According to DFT (r2SCAN), an O vacancy in amorphous InGaZnO4 of low density (4.75 g/cm³) (168-atom sample no. 4, Fermi level at the conduction band minimum, against ½O2) (remark: a learned potential made the glass; not checked against measurements) has a defect formation energy at the lowest-energy site, q = +2 of 2.51 eV.